## LaCu2Al3 (No. 191)
MACE-MPA-0 (machine-learned potential) results
stiffness matrix element C44: 60.88 GPa
Poisson's ratio (Voigt–Reuss–Hill average): 0.258
vL (polycrystal): 5.311 km/s
transverse acoustic velocity vT in polycrystalline form: 3.031 km/s
Debye temperature derived from elastic moduli: 383.5 K

## ScAlSi (No. 139)
DFT (r2SCAN) results
electronic DOS in a window of about ±0.2 eV centered on the Fermi energy: 0.396 states/eV per atom
directionally averaged bare plasma frequency: 4.381 eV
ωp (basal plane): 4.427 eV
ωp ∥ c: 4.287 eV
orientationally averaged ρλ figure of merit: 14.76 10⁻¹⁶ Ω m²
ρλ perpendicular to the c-axis: 14.86 10⁻¹⁶ Ω m²